First-principles data

Crystal & Space group & System & Theory & Electron affinity χ [eV] \\
\hline
tetragonal LiLuS$_{2}$(001) surface & I4$_{1}$/amd & film thickness 8.1 Å & HSE & 2.78 \\
Na$_{2}$Tl$_{3}$Br$_{5}$ & - & (100) surface slab, thickness t ≈ 13 Å (ordered-cell indices) & TASK & 1.54 \\